DFT results

We ran PBE on Al₂N₄ScY (Pmm2, #25) ((001) in-plane biaxial strain of -1%) and found that its reciprocal of the direction-averaged inverse hole effective mass is 0.427 m₀, its strain energy is 3.164 meV per atom and its mean in-plane stress σ_∥ (positive = tensile) is -4.530 GPa.
We ran PBEsol on Al₄Co₂Ti (Cm, #8) and found that its near-Fermi-level density of states (DOS, window half-width ≈ 0.2 eV) is 0.663 states/eV per atom.